Calculated properties

At the HSE level, Ge on N's site in beta-Si3N4 in P63/m (charge 0, spin 1/2, on the N site with 3 Si at a mean 1.73 Å, about C3h symmetry, nucleus: Si with 3 N at 1.71 to 1.73 Å and 1 Ge at 2.14 Å, 2.14 Å from the atom with the most spin, mean of 3 alike) (remark: this charge is never the stable one; the isotropic part lacks core polarization) shows a weakest principal silicon-29 hyperfine coupling of 29.1 MHz, a ²⁹Si A-tensor principal component of second-largest magnitude of 32.2 MHz and a ²⁹Si principal hyperfine coupling constant of largest magnitude of 36.1 MHz.
At the HSE level, Nb on Si's site in diamond cubic Si in Fd-3m (charge -1, spin 1, about Td symmetry, nucleus: Si with 3 Si at 2.34 Å and 1 Nb at 2.50 Å, 2.5 Å from the atom with the most spin, mean of 4 alike) (remark: the isotropic part lacks core polarization) shows a weakest principal silicon-29 hyperfine coupling of 30.5 MHz, a ²⁹Si A-tensor principal component of second-largest magnitude of 30.5 MHz and a ²⁹Si principal hyperfine coupling constant of largest magnitude of 32.9 MHz.
According to HSE, the point defect Si_i in 3C-SiC (3C polytype, charge +1, spin 1/2, about Cs symmetry, nucleus: Si with 3 C at 1.77 to 1.98 Å and 4 Si at 2.14 to 2.39 Å, part of the defect, 2.14 Å from the atom with the most spin) (remark: this charge is never the stable one; the state is in doubt; the isotropic part lacks core polarization) has a weakest principal silicon-29 hyperfine coupling of -19.0 MHz, a ²⁹Si A-tensor principal component of second-largest magnitude of -19.7 MHz and a ²⁹Si principal hyperfine coupling constant of largest magnitude of -30.7 MHz.